{"formula": "diamond cubic Si", "sg": "Fd-3m", "case": "As on Si's site next to Pt on Si's site, charge -1, spin 1, about C3v symmetry, nucleus: Si with 4 Si at 2.35 to 2.36 Å, 5.99 Å from the atom with the most spin, mean of 3 alike", "xc": "DD-PBE0 on HSE06 geometries", "remark": "the ground state is unsure; sensitive to the k-mesh", "atomic spin population (Voronoi partitioning) [electrons]": 0.013}
{"formula": "4H-SiC", "sg": "No. 186", "case": "iron at the silicon position (Fe_{Si}), 4H polytype, charge -1, spin 5/2, on the hexagonal site of Si, about C3v symmetry, nucleus: C with 4 Si at 1.88 to 1.89 Å, 4.76 Å from the atom with the most spin, mean of 3 alike", "xc": "r²SCAN on HSE06 geometries", "atomic spin population (Voronoi partitioning) [electrons]": 0.017}